First-principles data

We ran DD-PBE0 on HSE06 geometries on a defect pair of C at a substitutional site and Pt at a substitutional site in diamond cubic silicon in Fd-3m (charge state -1, total spin 1/2, point group approx. Cs) and found that its total net spin on carbon atoms is 0.02 electrons, its total net spin on platinum atoms is 0.22 electrons and its total net spin on silicon atoms is 0.76 electrons.
When a defect pair of F at the C position and interstitial O in 4H-silicon carbide in P6_3mc (polytype: 4H, site: C (k), charge: 0, electron spin: 1/2, symmetry: ~Cs) is calculated with PBEsol on HSE06 geometries (remark: probably depends on the cell's size), the total net spin on carbon atoms is 0.24 electrons, the total net spin on fluorine atoms is 0.02 electrons, the total net spin on oxygen atoms is 0.02 electrons and the total net spin on silicon atoms is 0.72 electrons.
When a defect pair of a single vacancy and interstitial H in C (carbon) in Fd-3m (charge state -1, S = 1, approximately C_3v symmetry) is calculated with hybrid DFT (HSE06), the total net spin on carbon atoms is 1.91 electrons and the total net spin on hydrogen atoms is 0.09 electrons.
When a defect pair of C at the O position and an O vacancy in HfZrO4 (HZO) in Pc (polar orthorhombic phase, Hf and Zr in alternate (001) planes, charge +3, spin 1/2, on the O site with 1 Hf and 2 Zr at a mean 2.11 Å and the O site with 2 Hf and 1 Zr at a mean 2.11 Å, about C1 symmetry) is calculated with r²SCAN on HSE06 geometries, the total net spin on carbon atoms is 0.65 electrons, the total net spin on hafnium atoms is 0.07 electrons, the total net spin on oxygen atoms is 0.21 electrons and the total net spin on zirconium atoms is 0.07 electrons.